[HSE06 hybrid DFT] Cu2MgZrO4 in Pbcm: calculated VBM–CBM gap = 3.46 eV
[HSE06 hybrid DFT] HfGe2 in P6_222: calculated VBM–CBM gap = 0.00 eV; vs experimental value: HfGe2 (Cmcm): band gap 0 eV (a metal, no gap)
[an optimally tuned hybrid with spin-orbit coupling] HfY2CaSe6 in C2/m: calculated VBM–CBM gap = 2.41 eV
[r2SCAN+rVV10] In2BaGeN4 in I-42m: calculated VBM–CBM gap = 0.16 eV
[GW (G0W0 from HSE06)] Pt2OsSb2As2Te2 in Pca2_1, start: HSE06: calculated VBM–CBM gap = 0.24 eV
[r2SCAN meta-GGA] Ba2Nb7O8Se2 in I4/mmm: calculated VBM–CBM gap = 0.00 eV
[r2SCAN+D4] GeSi4As in R-3m: calculated VBM–CBM gap = 0.00 eV
[HSE06 hybrid DFT] Sn2ZnCdN4 in Pmn2_1: calculated VBM–CBM gap = 0.85 eV